Computed values

DFT-PBEsol predicts that triclinic WNb2 (P-1) (in the unit cell of WMo2) has a DOS within ~0.2 eV of EF of 0.792 states/eV per atom.
rSCAN gives tetragonal Ga2TeS (P4/mmm) (at 4 GPa) a DOS within ~0.2 eV of EF of 0.313 states/eV per atom and a Fermi-surface average of vF of 9.465 10⁵ m/s.
r²SCAN+rVV10 predicts that Sn2Te3 (R-3m) (+1.2% biaxial strain in the (0001) plane) has a DOS within ~0.2 eV of EF of 0.490 states/eV per atom and a mean in-plane stress σ∥ (positive = tensile) of 0.682 GPa.
DFT (r2SCAN) gives W2MoCo3 (Pmm2) a DOS within ~0.2 eV of EF of 1.082 states/eV per atom.
LDA (VWN) gives CeNi2P2 (I4/mmm) (+1.6% biaxial strain in the (100) plane) (remark: doubtful: the average over energy may be far from the value at the Fermi level itself, and can even change the other way) a DOS within ~0.2 eV of EF of 1.175 states/eV per atom.
DFT (r2SCAN) predicts that hexagonal LaYNi4Ga2 (P-6m2) has a DOS within ~0.2 eV of EF of 0.607 states/eV per atom.
DFT (r2SCAN) predicts that monoclinic PdPtCu2O4 (P2/m) has a DOS within ~0.2 eV of EF of 0.737 states/eV per atom.
DFT-PBEsol predicts that NaFeP (P4/nmm) (at 1.5 GPa) has a DOS within ~0.2 eV of EF of 0.406 states/eV per atom.
DFT-PBEsol gives cubic IrPb2 (Fm-3m) a DOS within ~0.2 eV of EF of 0.402 states/eV per atom and a Fermi-surface average of vF of 7.622 10⁵ m/s.
DFT (r2SCAN) gives monoclinic TiAl5TaRe2 (Cm) a DOS within ~0.2 eV of EF of 0.485 states/eV per atom.
DFT (r2SCAN) predicts that orthorhombic Cu2GeO3 (Imm2) has a DOS within ~0.2 eV of EF of 0.097 states/eV per atom.
BLYP predicts that tetragonal Cu5WSi4 (P4/mmm) (remark: doubtful) has a DOS within ~0.2 eV of EF of 0.528 states/eV per atom.
hybrid DFT (HSE06) predicts that hexagonal Sc4GaC2Pb (P-6m2) has a DOS within ~0.2 eV of EF of 0.150 states/eV per atom, a polycrystalline shear modulus in the Voigt-Reuss-Hill approximation of 67.67 GPa, a Young's modulus (Voigt–Reuss–Hill average) of 164.4 GPa, a stiffness matrix element C11 of 202.1 GPa, a stiffness matrix element C12 of 66.05 GPa and a stiffness matrix element C13 of 29.51 GPa.
AM05 predicts that tetragonal AgCu2GaTe4 (I-42m) (+1% equibiaxial strain in (001)) has a DOS within ~0.2 eV of EF of 0.610 states/eV per atom.
DFT (r2SCAN) gives tetragonal V8Cd (I4/mmm) a DOS within ~0.2 eV of EF of 1.232 states/eV per atom.
HSEsol predicts that tetragonal NbMo8 (I4/mmm) has a DOS within ~0.2 eV of EF of 0.398 states/eV per atom.
DFT (r2SCAN) gives NaCa2Ga4 (Immm) a DOS within ~0.2 eV of EF of 0.363 states/eV per atom.
SCAN gives tetragonal LaLuSb2 (P4/mmm) a DOS within ~0.2 eV of EF of 0.098 states/eV per atom.
DFT (r2SCAN) gives tetragonal Zr4FeCo (I422) a DOS within ~0.2 eV of EF of 0.823 states/eV per atom.
DFT (r2SCAN) predicts that tetragonal CaCoRuGe2 (I-4m2) (under uniaxial strain of +1.6% in the [001] direction) has a DOS within ~0.2 eV of EF of 0.564 states/eV per atom, a strain energy of 1.412 meV/atom and an axial stress under uniaxial loading (tensile positive) of 1.736 GPa.
optB88-vdW gives tetragonal WNi4Ag3 (I4/mmm) (in the unit cell of WPt4Ag3) a DOS within ~0.2 eV of EF of 0.695 states/eV per atom.
r²SCAN+rVV10 gives orthorhombic CoFe (Pnma) (in the unit cell of CoRh) a DOS within ~0.2 eV of EF of 0.629 states/eV per atom, a near-EF spin polarization of -57.72 % and a largest atomic spin magnetic moment of 3.051 Bohr magnetons. Measurements on unstrained CoFe (Pm-3m) find an ordered moment of 2.9 μB (for Fe).
DFT-PBEsol gives tetragonal ZrS (P4/nmm) (-1.5% equibiaxial strain in (110)) a DOS within ~0.2 eV of EF of 0.633 states/eV per atom, a Fermi-surface average of vF of 5.219 10⁵ m/s, a strain energy of 8.925 meV/atom and a mean in-plane stress σ∥ (positive = tensile) of -5.732 GPa.
PBEsol+SOC predicts that tetragonal GdRu2GeSi (I4mm) has a DOS within ~0.2 eV of EF of 0.562 states/eV per atom, a largest atomic spin magnetic moment of 6.763 Bohr magnetons and a largest magnitude of the atomic orbital moment μL of 0.033 Bohr magnetons.
DFT (LDA) gives rhombohedral AlGa4NAs4 (R3m) a DOS within ~0.2 eV of EF of 0.043 states/eV per atom.
PBEsol+SOC gives tetragonal Ti2Rh4Ni2B (I4/mmm) a DOS within ~0.2 eV of EF of 0.644 states/eV per atom.
DFT-PBEsol predicts that tetragonal Sr2RhCoSi2 (P-4m2) (+2.4% equibiaxial strain in (001)) has a DOS within ~0.2 eV of EF of 0.620 states/eV per atom and a mean in-plane stress σ∥ (positive = tensile) of 3.083 GPa.
DFT-PBEsol gives cubic MnRhCoGe (F-43m) (under uniaxial strain of -2% in the [111] direction) a DOS within ~0.2 eV of EF of 0.279 states/eV per atom, a Fermi-surface average of vF of 5.828 10⁵ m/s, a near-EF spin polarization of 83.79 %, a largest atomic spin magnetic moment of 3.314 Bohr magnetons, a magnetocrystalline anisotropy energy (MAE, easy axis positive) of -0.019 meV/atom and a magnetocrystalline anisotropy energy density (positive for an easy axis) of -0.245 MJ/m³.
hybrid DFT (HSE06) gives W (ε = -1.5% along [110], all other strain components zero) a DOS within ~0.2 eV of EF of 0.285 states/eV per atom and a Fermi-surface average of vF of 10.32 10⁵ m/s.
GAM predicts that orthorhombic Ta5Ru (Cmmm) ([010], [100] shear strain component = +1.5%) has a DOS within ~0.2 eV of EF of 0.839 states/eV per atom, a strain energy of 1.453 meV/atom and a shear stress of 1.761 GPa.
hybrid DFT (HSE06) gives cubic TiCoCuZn (F-43m) a DOS within ~0.2 eV of EF of 0.271 states/eV per atom, a near-EF spin polarization of 40.63 %, a polycrystalline shear modulus in the Voigt-Reuss-Hill approximation of 74.64 GPa, a Young's modulus (Voigt–Reuss–Hill average) of 188.8 GPa, a stiffness matrix element C11 of 183.3 GPa and a stiffness matrix element C12 of 108.8 GPa.
hybrid DFT (HSE06) gives orthorhombic YAl2BP4 (Imm2) a DOS within ~0.2 eV of EF of 0.170 states/eV per atom.